DFT results

## Mg3ZnTe4 (space group Cmmm), +3% uniaxial strain along [001], other dimensions held
r2SCAN results
strain energy per atom: 5.845 meV per atom
uniaxial stress (tension positive): 2.353 GPa

## Sn3S2Se (space group No. 164), +5.4% shear strain between [0001] and [1-100]
PBEsol results
strain energy per atom: 12.21 meV per atom
σ_shear: 2.975 GPa

## Hg2STe (space group No. 123)
LDA results
enthalpy of formation: -0.17 eV per atom

## AgPb (space group No. 221)
PBE results
average DOS within approximately ±0.2 eV of the Fermi level: 0.368 states/eV per atom
⟨vF⟩: 10.87 10⁵ m/s
arithmetic mean of the Voigt and Reuss shear moduli: 6.67 GPa
Hill-averaged Young's modulus: 19.23 GPa
C11: 57.00 GPa
C12: 52.00 GPa